First-principles data

r2SCAN+SOC gives cubic antiperovskite Mg<sub>3</sub>NSb a V/N of 16.4 A^3/atom.

PET-OMat-S+D3(BJ) (machine-learned potential) gives triclinic Cu2 Ge1 S3 Se1 Sr1 (space group P1) a bulk modulus of 45 GPa.